Simulation summary

When the point defect Pd_{Zn}^0 in rhombohedral BaPdZnAl in R3m (periodic cell with 32 atoms) is calculated with optB88-vdW, the mean density of states in a window of roughly ±0.4 eV centred on E_F is 0.679 states/eV per atom.
We ran r2SCAN on Nb4Ru4C3N in I4mm and found that its θ_D from elastic constants is 617.0 K.